At the GGA-PBEsol level, HfTaZn2 (P4/mmm) shows a density of states within about 0.2 eV of the Fermi level of 0.631 states/eV per atom, a mean Fermi velocity of 4.242 10⁵ m/s, a shear modulus (Hill average) of 63.16 GPa, a Young's modulus (Hill average) of 165.3 GPa, an elastic constant C11 of 208.4 GPa and an elastic constant C12 of 118.3 GPa.